1. YAlC (space group Cmcm): rev-vdW-DF2 formation energy -0.50 eV per atom
2. Hf₃Nb₂B₆ (space group Cmmm): r2SCAN meta-GGA formation energy -0.89 eV per atom
3. Y₃WO₇ (space group Cmcm): r2SCAN+U formation energy -3.46 eV per atom
4. PbBeGeO₄ (space group P6₃): r2SCAN meta-GGA formation energy -2.01 eV per atom
5. CaGe₄O₉ (space group C2): r2SCAN meta-GGA formation energy -2.04 eV per atom
6. Ti₃NbO₈ (space group P2/m): r2SCAN+rVV10 formation energy -3.24 eV per atom
7. Y₂SiP (space group Cmcm): r2SCAN meta-GGA formation energy -1.37 eV per atom
8. GaIrO4 (space group I41md): r2SCAN meta-GGA formation energy -1.35 eV per atom
9. Cu₆TaNbSe₈ (space group F4̄3m): r2SCAN meta-GGA formation energy -0.60 eV per atom
10. InGa₂N₃ (space group Cmc2₁): r2SCAN meta-GGA formation energy -0.44 eV per atom
11. Cu₂ZnGeTe₂S₂ (space group P2₁2₁2): r2SCAN+rVV10 formation energy -0.33 eV per atom
12. Y₂Ru₂O₇ pyrochlore: r2SCAN meta-GGA formation energy -2.46 eV per atom
13. Ba₂ZnO₂I₂ (space group C2/m): HSEsol formation energy -2.14 eV per atom
14. WO₂F (space group C2/c): r2SCAN+U formation energy -2.28 eV per atom
15. TbMoO4F (space group P21/c): HSE06 hybrid DFT formation energy -2.90 eV per atom
16. Ti₄Ga₅Al (space group P4/m): r2SCAN meta-GGA formation energy -0.50 eV per atom
17. CdZnSe2 (space group P-4m2): r2SCAN meta-GGA formation energy -0.79 eV per atom
18. Nb₄CoGe (space group P4/mcc): GGA-PBEsol formation energy -0.31 eV per atom
19. Ta3Be2 (space group P4/mbm): r2SCAN+rVV10 formation energy -0.20 eV per atom
20. SmAlGe (space group I4₁md): r2SCAN meta-GGA formation energy -0.76 eV per atom
21. TlMnF₄ (space group C2/c): r2SCAN+U formation energy -2.57 eV per atom
22. BaTiOF4 (space group Pbcm): HSE06 hybrid DFT formation energy -3.77 eV per atom
23. TaNi₄Al₃ (space group Im3̄m): r2SCAN meta-GGA formation energy -0.48 eV per atom
24. TbFe₂Al (space group P3̄m1): r2SCAN meta-GGA formation energy -0.18 eV per atom
25. HfV₂O₆ (space group Pmn2₁): r2SCAN+U formation energy -2.89 eV per atom
26. Hf2ZrGe2 (space group P4/mbm): r2SCAN meta-GGA formation energy -0.80 eV per atom
27. Ac₂Hg₂Sn₃ (space group Cmmm): r2SCAN meta-GGA formation energy -0.53 eV per atom
28. PdVO₄ (space group I4₁md): r2SCAN meta-GGA formation energy -1.58 eV per atom
29. Nd₅Th₃P₈ (space group R3̄m): r2SCAN+rVV10 formation energy -1.81 eV per atom
30. Cd₃Al₂Ge₃O₁₂ garnet: r2SCAN meta-GGA formation energy -2.10 eV per atom
31. Sc2Co3Si (space group P63/mmc): r2SCAN meta-GGA formation energy -0.52 eV per atom
32. Sc₃SbTe₃ (space group I4₁32): r2SCAN meta-GGA formation energy -1.34 eV per atom